First-principles data

Compound, Symmetry, Case, Functional, Remark, Result
a 6-atom Al cluster on Mo(110), -, "lowest form found, unreacted with the surface", RPBE, the same calculation in r2SCAN+rVV10 missed its lab check, "binding energy per atom relative to isolated adatoms (positive = bound) 0.30 eV; reaction energy for cluster(N) → cluster(N−1) + isolated adatom, all adsorbed 0.37 eV; energy per atom relative to the bulk metal -0.68 eV; Eb/n relative to isolated gas-phase atoms (positive = bound) 3.84 eV; energy cost of dividing into two surface-bound clusters with 4 and 2 atoms 0.36 eV; energy cost of dividing into two surface-bound clusters with 3 and 3 atoms 0.51 eV"
gas-phase reaction AuMe(NMe3) → AuMe + NMe3, -, -, a collision-limit estimate on CCSD(T)//PBE0-D3(BJ), not checked against measurements, log10 of an upper bound on the high-pressure rate constant in s⁻¹ at 200 °C 2.6; log10 of an upper bound on the high-pressure rate constant in s⁻¹ at 300 °C 5.2; log10 of an upper bound on the high-pressure rate constant in s⁻¹ at 400 °C 7.0
gas-phase reaction SiHCl3 → SiHCl2 + Cl, -, -, CCSD(T)//PBE0-D3(BJ), -, bond dissociation enthalpy (BDE) at 298 K 457.2 kJ/mol
SiO2(101) surface (α-cristobalite) bearing 4.9 OH/nm² as single silanols, -, "reaction O-H* + Sn(NMe2)4 → O-Sn(NMe2)3* + HNMe2 (first ligand exchange), 1.63 nm² slab cell", r2SCAN+rVV10, this method missed its lab check on barriers; no saddle was found; the barrier from the intact adsorbed state is unknown, "reaction barrier referenced to the starting point of the path 0.00 eV; energetic span δE, max(Ej − Ei) with state j after state i, desorption included 0.67 eV"
elemental silicon, -, "complex of substitutional antimony and an interstitial carbon atom (Sb_Si–C_i), charge +1, Cs symmetry, local vibrational mode: the highest of 3", r²SCAN, -, mode kinetic energy fraction on the defect C 0.81; squared amplitude of the normalized mass-weighted eigenvector on a Si atom 1.77 Å from the defect C 0.11; squared amplitude of the normalized mass-weighted eigenvector on a Si atom 1.81 Å from the defect C 0.05; squared amplitude of the normalized mass-weighted eigenvector on a Si atom 1.73 Å from the defect C 0.03; displacement angle θ relative to ⟨111⟩ (defect C) 11 degrees
anatase titanium(IV) oxide, I4_1/amd, "Cl_i migration, path: the lowest for long-range travel within one plane, charge +1", GGA-PBEsol, not checked against measurements, migration energy 0.96 eV
a-In–Ga–Zn–O with cation ratio In:Ga:Zn = 4:1:1, -, "In atom (bonded to 6 O; 3.72 Å from the defect) at an O vacancy holding one H (charge -1; as H on metal; the missing O was bonded to 2 In, 1 Ga and 1 Zn; nearest metals Zn at 1.8 Å, In at 1.8 Å, Zn at 2.5 Å, In at 2.7 Å and In at 3.5 Å)", r²SCAN, "such values missed their lab check, which had only other elements; a learned potential made the glass; it may ionize in a larger cell; metals trap two of the electrons, and in HSE06 such forms are almost never as stable as charge +1", C_Q(¹¹⁵In) 159 MHz; quadrupolar asymmetry parameter ηQ 0.77
bare (111)-oriented silver surface, -, "ordered monolayer of the thiol C11H24S (R-SH → RS* + ½ H2, R = undecyl), 2-molecule cell, 5.56 molecules/nm²", rev-vdW-DF2, not checked against measurements, WF of the uncoated surface 4.77 eV
rock salt Al0.67Sc0.33N with La on 8.33% of the cation sites, -, "stress-free, one quasi-random Al28Sc16La4N48 cell", HSE06 on r2SCAN+rVV10 geometries, not checked against measurements, "VBM relative to wurtzite, aligned at the anions 0.54 eV; conduction-band offset relative to the wurtzite phase, aligned at the anions -0.93 eV"
tritantalum pentanitride, Cmcm, interstitial ruthenium atom (Ru_i), r²SCAN, the spin is unsure; a lower state may be missing, Ru local moment for q = +5 (PAW sphere) 0.55 μ_B; Ru local moment for q = +1 (PAW sphere) 0.83 μ_B
"Ru (0001), bare", -, "reaction C2H3O2* + H2 → AcOH + H* at a full inhibitor layer of acetic acid (bound by AcOH → C2H3O2* + ½ H2; 7.6 per nm²), lateral cell area: 1.57 nm²", rev-vdW-DF2//r2SCAN+rVV10, r2SCAN+rVV10 missed its lab check on layers' densities and losses, "apparent activation energy relative to the separated reactants 1.42 eV; energy change of reaction from isolated reactants to adsorbed products 0.86 eV; ΔE, separated reactants → separated products 1.55 eV; net reaction energy with reactants and products at infinite separation and the surface annealed 1.03 eV; ΔE_des (gaseous product) 0.69 eV"
amorphous InGaZnO4 of low density (5.24 g/cm³), -, "In atom (bonded to 5 O and 1 H; to 5 O without the defect; 1.96 Å from the defect) at interstitial H (charge -1; as H on metal; nearest metals Ga at 1.6 Å, In at 2.0 Å, Ga at 2.9 Å, Ga at 3.1 Å and Ga at 3.1 Å)", r²SCAN, "such values missed their lab check, which had only other elements; a learned potential made the glass; usually not the lowest form at this charge; the sign means little, as η is near 1", C_Q(¹¹⁵In) 110 MHz; quadrupolar asymmetry parameter ηQ 0.91
"free-standing α-Al2O3(01-12) slab (corundum, R-3c) with 8 cation layers", -, "1 adsorbed HF per face per 24 Å² surface unit cell, indices based on a 4.8 × 4.8 × 13.0 Å unit cell", r2SCAN+rVV10, not checked against measurements, "layer-averaged bond length for cation layer 1 (layer 1 outermost, both faces averaged) 1.859 Å; layer-averaged bond length for cation layer 2 (layer 1 outermost, both faces averaged) 1.904 Å; layer-averaged bond length for cation layer 3 (layer 1 outermost, both faces averaged) 1.895 Å; layer-averaged bond length for cation layer 4 (layer 1 outermost, both faces averaged) 1.899 Å"
substitutional defect In_Mo in an unsupported 2H-MoTe2 sheet one monolayer thick, -, -, HSE, "a lower bound, as the guest's own compounds aren't counted; not checked against measurements", "formation enthalpy of the neutral defect in the Mo-rich limit, with the In chemical potential set by solid In 3.18 eV; formation enthalpy of the neutral defect in the Te-rich limit, with the In chemical potential set by solid In 2.18 eV"
t-phase HfO2 (space group P42/nmc) with 6.25 cation% La and 6.25 cation% Ta, -, "-2% biaxial strain relative to the polar phase's (001) plane, lowest-energy orientation for this phase, one Hf28La2Ta2O64 SQS cell", r2SCAN+rVV10, "the tetragonal cell is distorted, and is tetragonal only on average", effective coordination number of oxygen 3.1; mean bond distance of O to its bonded neighbours 2.112 Å
F interstitial at the coincidence-lattice interface between Al3Sc(111) and Ti(0001), -, "area per solute 0.87 nm², surface cell ratio 1:4, relative rotation 0°, residual Ti strain -1.6% / -1.6%", RPBE, "the same calculation in r2SCAN missed its lab check; an idealized interface, with no sites tried inside the Ti; the conductor would break within itself first", "free-surface minus interface segregation energy per solute atom (Rice-Wang, negative = embrittling), with the solute on the Al3Sc fracture surface -1.32 eV"
"Co (0001), bare", -, "reaction Ru(EtCp)2 → C14H17Ru* + H* (by C-H scission; Ru(EtCp)2 = bis(ethylcyclopentadienyl)ruthenium) at a full inhibitor layer of butanethiol (bound by BuSH → C4H9S* + ½ H2; 6.1 per nm²), surface cell area 1.47 nm², p = 10 Pa", transition-state theory on r2SCAN+rVV10, "not checked against measurements; a surface atom is drawn up, over an unknown barrier; from a constrained structure, not a true saddle; the final products' energy is unknown; with estimated vibrations", "log10 of the net rate per site in s⁻¹ at 150 °C, ignoring competing reactions -52.4; log10 of the net rate per site in s⁻¹ at 250 °C, ignoring competing reactions -42.7; log10 of the net rate per site in s⁻¹ at 350 °C, ignoring competing reactions -36.0"
dissociation of adsorbed AlBrCl3 into adsorbed AlCl3 and Br on the Al/Sc-terminated Al3Sc(111) surface, -, -, harmonic transition-state theory on optB88-vdW//rev-vdW-DF2, the same calculation in rev-vdW-DF2 missed its lab check on barriers, lg(k_fwd/s⁻¹) at 200 °C 9.8; lg(k_fwd/s⁻¹) at 300 °C 10.2; lg(k_fwd/s⁻¹) at 400 °C 10.5; base-10 logarithm of the per-site reverse rate constant in s⁻¹ at 300 °C and unit coverages 4.4
bare (100) face of TiN, -, "O atom (bonded to C, and to Ti of the surface) of intact adsorbed EtCOOH, θ = 0.86 nm⁻²", PBEsol ΔSCF on r2SCAN+rVV10 geometries, "not checked against measurements; at best metastable, as a reacted form is lower", "core-level O 1s binding-energy shift (relative to O bonded to C in gaseous EtCOOH, after adding the adsorbate-free surface's work function) -2.54 eV"
Al2Ti, Cmmm, "titanium self-interstitial (Ti_i), cell chosen so that a < b", GGA-PBEsol, not checked against measurements, effective defect formation energy in the stoichiometric compound at 300 °C 4.17 eV
Al7InN8, Cm, "aluminum-site tungsten (W_Al), chemically ordered alloy, 4b site, 4 N neighbors, mean bond length 1.90 Å", r2SCAN with HSE06 band edges, "spin-orbit coupling matters here, and is left out; less sure for a partly filled d or f shell; the host's gap may be too narrow", (2+/+) level relative to the valence band maximum 2.28 eV; (2+/+) level's depth below the conduction band minimum 2.25 eV; (+/0) level relative to the valence band maximum 3.71 eV; (+/0) level's depth below the conduction band minimum 0.82 eV
ruthenium monosilicide, Pm-3m, "free-standing 0.78 nm diameter [110] nanowire, 16 atoms per unit cell, composition Ru8Si8", r²SCAN, "this method missed its lab check on elements' work functions; magnetic here, unlike the bulk, perhaps spuriously", Φ 4.53 eV
a-In-Zn-O (cation ratio In:Zn = 1:1), -, "Zn atom (bonded to 5 O; 2.68 Å from the defect) at interstitial H (charge -1; as a hydroxyl; nearest metals Zn at 2.5 Å, Zn at 2.6 Å, Zn at 2.7 Å, In at 2.8 Å and Zn at 3.0 Å)", LAK on r2SCAN geometries, "such values missed their lab check; a learned potential made the glass; it may ionize in a larger cell; metals trap two of the electrons, and in HSE06 such forms are almost never as stable as charge +1; includes a lasting rearrangement of the glass", ⁶⁷Zn quadrupolar coupling constant C_Q 24.5 MHz
BuOH adsorbed on amorphous HfO2 with 6.7 OH per nm², -, "coverage 0.84 per nm², intact", r2SCAN+rVV10, "not checked against measurements; one small patch, and a learned potential made the glass", ΔE_ads (negative means binding) -1.44 eV